Simulation summary

| Formula | System | Method | Remark | ALD window start temperature (temperature scan 50 to 400 °C) [°C] |
|---|---|---|---|---|
| thermal (non-plasma) ALD of TiSi2 on the Si/Ti-terminated C54-TiSi2(131) surface (lattice axes a < b < c), Ti(C6H6)2 first, then SiH4, then H2 | doses: 10 Pa for 2 s then 100 Pa for 10 s then 100 Pa for 10 s, with 5 s purges | a mean-field microkinetic model on r²SCAN+rVV10//rev-vdW-DF2 (worse than guessing on published processes) | this model missed its lab check; the model has no sink for the precursor's carbon, so any that stays limits growth; saturation is unsure, as dense layers rebuild the surface | 350 |